We ran RPBE//rev-vdW-DF2 on cyclo[CCH(O)CH2CH2CHCH]* + O* → cyclo[CCH(O)CH2CHCHCH]* + OH* on Ru(10-11) (remark: not checked against measurements) and found that its surface reaction energy ΔE, each adsorbate in its own cell is 0.28 eV.